According to RPBE//r2SCAN+rVV10, the reaction BCl3 → BCl2* + Cl* (dissociative adsorption) on clean Cu(111) (lateral cell area of 0.88 nm²) (remark: r2SCAN+rVV10 missed its lab check on barriers) has a transition-state energy relative to the adsorbed state of 0.20 eV, an energy of the transition state above the separated reactants of 1.03 eV, a reverse barrier of 0.38 eV and a ΔE‡_overall, largest rise from any state to a subsequent one of 1.03 eV. At the HSE06 level, N on O's site in amorphous In-Ga-Zn oxide (In:Ga:Zn = 1:3:2) (mean over sites) (remark: a learned potential made the glass; not checked against measurements, and a related check on crystals missed) shows a (+/-) CTL above the VBM of 1.62 eV. At the transition-state theory on r2SCAN+rVV10 level, the reaction Si-O + HF → Si-F + H-O of one molecule with one Si-O bond in organosilicate glass (SiCOH) with one methyl group to each Si (modelled as Si22C22O33H66) (at one 1.63 Å bond picked for a low transition state, with the attacked Si bonded to 3 O and 1 C, and the leaving O to 2 Si at an angle of 132° to the bond) (remark: not checked against measurements; the glass is a bond-switching model; the highest of 2 saddles; a higher saddle may lie on the way; no tunnelling or back reaction) shows a pre-exponential factor including the ZPE term at 25 °C (log10 of the value in s⁻¹) of 12.7, a base-10 logarithm of the unimolecular rate constant in s⁻¹ for reaction of the pre-reactive complex at 400 °C of 3.9, a log10 of the reaction rate per bond in s⁻¹ at 400 °C, in equilibrium with the gas at 1 bar of 1.1, a pre-exponential factor including the ZPE term at 400 °C (log10 of the value in s⁻¹) of 12.2, a base-10 logarithm of the unimolecular rate constant in s⁻¹ for reaction of the pre-reactive complex at 900 °C of 7.2 and a log10 of the reaction rate per bond in s⁻¹ at 900 °C, in equilibrium with the gas at 1 bar of 3.0. At the ωB97M-V/SMD//B3LYP-D4 level, aqueous-phase rupture of the Si–O linkage by the OH⁻ ion in gallium silicate modeled as the cluster Si(OH)3-OGa(OH)2(H2O) (associative pathway, 3 additional explicit waters, etchant concentration 1 mol/L) (remark: this method missed its lab check; the metal has fewer neighbors than in many solids, so may react far more easily than its film; the metal may hold too few waters; forms with a further bridge, which can be much lower, were left out) shows an activation free energy at 25 °C (largest rise from the reactants or any earlier minimum) of 104.4 kJ mol⁻¹ and a log10 of the Eyring rate constant per bond (s⁻¹) at 25 °C and 1 M etchant of -5.5. At the ωB97M-V//PBE0-D3(BJ) level, the gas-phase reaction Li(OEt) → Li + OEt (remark: not checked against measurements) shows a reaction enthalpy for bond cleavage at 298 K of 373.4 kJ mol⁻¹, a reaction Gibbs energy, ΔrG, at T = 298 K and p = 1 bar of 336 kJ mol⁻¹, a reaction Gibbs energy, ΔrG, at T = 500 K and p = 1 bar of 310 kJ mol⁻¹ and a reaction Gibbs energy, ΔrG, at T = 700 K and p = 1 bar of 284 kJ mol⁻¹. At the optB88-vdW//rev-vdW-DF2 level, adsorbed P2 on Al/Ir-terminated IrAl(110) (remark: the same calculation in rev-vdW-DF2 missed its lab check; an adsorbate's atoms are at most weakly bonded to each other) shows a ΔE_form (ref. PH3(g) and H2(g)) of -2.46 eV. At the r2SCAN+rVV10 level, a free-standing (-101) film of 8 cation layers cut from monoclinic (P21/c) ZrO2 (with 1 × (O replaced by 2 F) on each face per 35 Å² cell) (remark: not checked against measurements) shows a longitudinal surface stress along the 5.23 Å edge of the surface cell (negative if compressive) of 1.07 N/m, a diagonal component of the surface stress tensor perpendicular to the 5.23 Å lattice vector (tension taken as positive) of 2.04 N/m and a shear surface stress abs(f12) (axis 1 along the 5.23 Å lattice vector) of 0.01 N/m. At the r2SCAN+rVV10//rev-vdW-DF2 level, the reaction SiH4* → SiH3* + H* on Ni/Si-terminated NiSi(111) precovered with 1.9 (Cp) per nm² (lateral cell area: 1.54 nm²) (remark: the same calculation in rev-vdW-DF2 missed its lab check on clean surfaces' barriers; the surface itself rearranges; the clean surface's cell may differ in width; the clean surface's value is doubtful; it binds differently on the clean surface; the top lies below the separated reactants or products) shows a coverage-induced shift of the transition-state energy from its clean-surface value, both relative to the gas phase of -0.35 eV. According to transition-state theory on rev-vdW-DF2//r2SCAN+rVV10, methoxo(methyl)bis(methylcyclopentadienyl)hafnium adsorbed on a full inhibitor layer of acetylacetone (enol) (bound by Hacac + OH* → C5H7O2* + H2O; 3.3 per nm²), less one molecule per cell, on amorphous HfO2 surface bearing 6.7 OH groups per nm² (slab cell with a surface area of 1.19 nm²) (remark: not checked against measurements; one patch of a glass that a learned potential made; with estimated vibrations) has an Arrhenius activation energy Ea,des for desorption of the intact molecule, T = 250 °C of 0.64 eV, a log10 of the rate coefficient for molecular desorption in s⁻¹ at 150 °C of 11.1 and a log10 of the rate coefficient for molecular desorption in s⁻¹ at 250 °C of 12.6. According to optB88-vdW//rev-vdW-DF2, CH3CH(CH3)NCHCH3 adsorbed on Si-terminated CoSi2(111) (remark: the same calculation in rev-vdW-DF2 missed its lab check) has a chemisorption or physisorption energy (negative if bound) of -1.28 eV and a formation energy relative to CH4(g), NH3(g) and H2(g) of 3.20 eV. At the optB88-vdW//r2SCAN+rVV10 level, the reaction Si2Cl6 → Si(SiCl3)Cl2* + Cl* on bare TiN(100) surface (slab cell with a surface area of 1.16 nm²) (remark: r2SCAN+rVV10 missed its lab check on barriers; a lower path may exist; an unconfirmed saddle) shows a saddle-point energy relative to the isolated reactants of -2.86 eV. At the rev-vdW-DF2 level, *Al(CH3CH(CH2)CH3)2F → *Al(CH3CH(CH2)CH3)2 + *F on NiAl(110) (Al/Ni termination) (remark: this method puts whole depositions too far uphill) shows a ΔE of reaction with adsorbates at infinite separation of 0.63 eV. At the HSE06-D3(BJ)//r2SCAN+rVV10 level, the etch reaction GaF3(s) + 3 HCl(g) → GaCl3(g) + 3 HF(g) of periodic bulk crystal of GaF3 [R-3c] (remark: only r2SCAN+rVV10 has a lab check's verdict) shows an overall reaction energy, normalized per atom removed of 1.19 eV. According to transition-state theory on optB88-vdW//r2SCAN+rVV10, the reaction N-[C2H6ClSi]* + MoO2Cl2 → N-MoOCl2(O[C2H6ClSi])* at a full inhibitor layer of dichlorodimethylsilane (bound by SiMe2Cl2 + H* → SiC2H6Cl* + HCl; 2.6 per nm²), less one molecule per cell, on amorphous Si3N4 surface with 4.3 NH2 nm⁻² and 4.3 NH nm⁻² (A = 1.16 nm², P = 10 Pa) (remark: not checked against measurements; its edge-sharing tetrahedra may be unusually reactive; one patch of a glass that a learned potential made; the slab has a lower form; with estimated vibrations) has a base-10 logarithm of the per-site net rate in s⁻¹ at 250 °C, assuming no competing reactions of -14.2, a base-10 logarithm of the per-site net rate in s⁻¹ at 400 °C, assuming no competing reactions of -11.1 and a base-10 logarithm of the per-site net rate in s⁻¹ at 550 °C, assuming no competing reactions of -9.4. At the r2SCAN level, Cu migration by the interstitial mechanism in Ta [P42/mnm] (remark: this method missed its lab check) shows a highest transition-state energy, with the substitutional dopant as the zero of energy of 3.10 eV. At the r2SCAN level, an O atom (bonded to 1 In and 3 Zn at 1.91 to 2.19 Å) in non-crystalline In–Ga–Zn oxide with [In]:[Ga]:[Zn] = 5:1:6 (defect-free, melt-quenched sample 1) (remark: such values missed their lab check; a learned potential made the glass) shows a ¹⁷O C_Q of 1.40 MHz and an EFG asymmetry parameter η of 0.29.